crystal	symmetry	case	functional	remark	surface energy per unit area [J/m^2]
(111)-oriented cubic Pt3In8Ga surface	Pm-3m	7.4 Å film	rev-vdW-DF2	doubtful: it includes the strain energy of another functional's geometry	0.7
(010)-oriented triclinic SnHgS2 surface	P-1	10.4 Å film	LDA	doubtful: it includes the strain energy of another functional's geometry	0.6
(001)-oriented cotunnite-type MnF2 surface	-	13.7 Å film	r2SCAN+rVV10	not the ground state; doubtful: the cells may differ in a second way, such as a distortion that only some of them made, so their differences needn't come from the stated change	0.8
(11-20)-oriented rhombohedral Zr2TiVN4 surface	R3m	4.6 Å film	PBEsol	-	2.7
RaAg2SiSe4	I222	(010) surface, 10.9 Å film	PBEsol	-	0.3
(110)-oriented tetragonal Mo4Rh5Zn surface	P4/mmm	3.9 Å film	HSEsol	doubtful: it includes the strain energy of another functional's geometry	2.9
(100)-oriented orthorhombic Cs3AuGe4 surface	Pmmn	10.7 Å film	HISS	doubtful: it includes the strain energy of another functional's geometry	0.3
(100)-oriented orthorhombic CoNiSi4 surface	Pmmn	7.5 Å film	PET-OMat-S (machine-learned potential)	-	1.5
(100)-oriented monoclinic TlHfS2Cl surface	P21/m	16.0 Å film	PBEsol	-	0.2
(001)-oriented orthorhombic Sr2Sn surface	Pnma	5.0 Å film	MACE-MPA-0 (machine-learned potential)	-	0.4
(001)-oriented tetragonal YAgS2 surface	P-421m	4.1 Å film	optB86b-vdW	doubtful: it includes the strain energy of another functional's geometry	0.5
(11-20)-oriented rhombohedral CaMgAu4In2 surface	R-3m	11.9 Å film	PET-OMat-S (machine-learned potential)	-	0.6
(010)-oriented orthorhombic UAs2 surface	Pnma	7.6 Å film	CHGNet 0.3.0 (machine-learned potential)	-	0.8
(100)-oriented monoclinic Ni4ZnAl surface	C2/m	7.6 Å film	PBEsol	-	2.3
(110)-oriented monoclinic AgBi2F8 surface	C2/m	10.5 Å film	GAM	doubtful: it includes the strain energy of another functional's geometry	0.2
(10-11)-oriented rhombohedral La4Zn2In surface	R-3m	8.9 Å film	HSE06	doubtful: it includes the strain energy of another functional's geometry	0.8
(110)-oriented tetragonal Nb3Au surface	P4/mmm	9.5 Å film	HISS	doubtful: it includes the strain energy of another functional's geometry	2.2
(101)-oriented tetragonal AgSn4 surface	P4/nbm	8.8 Å film	HSE06	doubtful: it includes the strain energy of another functional's geometry	0.4
(110)-oriented tetragonal Rh5Ni surface	P4/mmm	3.8 Å film	BEEF-vdW	doubtful: it includes the strain energy of another functional's geometry	2.3
(100)-oriented monoclinic Pb7Se6Te surface	C2/m	13.6 Å film	r2SCAN+SOC	doubtful: it includes the strain energy of another functional's geometry	0.3
(0001)-oriented trigonal La2Pd6B surface	P-3m1	15.9 Å film	r²SCAN	-	0.9
(0001)-oriented rhombohedral Ru6Pt surface	R-3m	15.4 Å film	SCAN+rVV10	doubtful: it includes the strain energy of another functional's geometry	2.9
TeSe5	C2	(100) surface, 5.3 Å film	LDA	doubtful: it includes the strain energy of another functional's geometry	0.4
(100)-oriented TlSe-type InGaSe2 surface	-	12.2 Å film	r²SCAN	-	0.2